Computed values

Compound, Space group, System, Functional, Remark, Result
MgTiGa2, P4/mmm, +1.6% uniaxial strain along [001], DFT (PBEsol), -, "density of states within about 0.2 eV of the Fermi level 0.373 states/eV per atom; mean Fermi velocity 5.281 10⁵ m/s; energy relative to the unstrained cell 1.954 meV/atom; uniaxial stress, positive in tension 2.405 GPa"
BaZnAsH, P4/nmm, -, HSE06 hybrid DFT, -, volume 21.4 Å³ per atom
ZrV2N3, R32, lattice parameters set to ZrNb2N3 values, r2SCAN meta-GGA, -, mean distance to the nearest neighbour 2.194 Å; mean distance from the V site to its 6 nearest neighbours 2.204 Å
B3GaAs4, P3m1, on the lattice of B3GaP4, r2SCAN meta-GGA, -, lowest optical phonon at the zone centre (negative if imaginary) 55.52 cm⁻¹
Na4RaP2, R-3m, under uniaxial strain of -3% in the [1-100] direction, PET-MAD-S 1.6+D3(BJ) (machine-learned potential), -, lowest optical phonon at the zone centre (negative if imaginary) 40.85 cm⁻¹
Ag5Cu3, P4/mmm, -, r2SCAN meta-GGA, -, density of states within about 0.2 eV of the Fermi level 0.266 states/eV per atom
Ta7WN8, P-3m1, -, optB88-vdW, -, density of states within about 0.4 eV of the Fermi level 0.311 states/eV per atom
chalcopyrite CuAlS2, I-42d, -, r2SCAN meta-GGA, -, formation energy -0.99 eV per atom
Ga5AlSb6, P31m, -, HSE06 hybrid DFT, -, mean electron effective mass 0.07 electron masses
BaTiP2O8, P-3m1, -, HSE06 hybrid DFT, doubtful, hole mass (harmonic mean over directions) 1.922 m_e
Hf2Se3Te, P3m1, "-2.25% uniaxial strain along [1-100], other dimensions held", rVV10, without LO-TO splitting, highest zone-center phonon frequency 215 cm⁻¹
In2B2P3As, P-4m2, -, HSE12s, -, lowest optical phonon at the zone centre (negative if imaginary) 39.00 cm⁻¹
CdZnAlIn3O8, R3m, -, r²SCAN+rVV10, doubtful: the cell and its end members may not have kept one structure, energy of mixing from CdZnIn4O8 and CdZnAl4O8 in the R3m structure 58.27 meV/atom
TiTaC, P2_1/m, -, vdW-DF2, -, computed band gap 0.00 eV
MgAlIn2, I-4m2, biaxially strained by +3% in the (001) plane, DFT-LDA, -, volume 21.2 Å³ per atom
Nb3Au2, I4/mmm, -2.4% biaxial strain in the (001) plane, MACE-MPA-0 (machine-learned potential), -, lowest optical phonon at the zone centre (negative if imaginary) 90.86 cm⁻¹